We ran ωB97M-V/SMD//B3LYP-D4 with no outer waters on [Cd(C3H4N2)2(H2O)4]²⁺(aq) (octahedral, singlet, ligand bound by 2 ring N, protonated at ring N ×2; ligand, in any protonation state: imidazole) and found that its partial charge on Cd from IAO population analysis is 1.56 e, its mean intrinsic atomic orbital charge per imidazole ligand is 0.11 e, its mean IAO charge of the aqua ligands is 0.05 e and its highest IAO charge on any H atom is 0.429 e.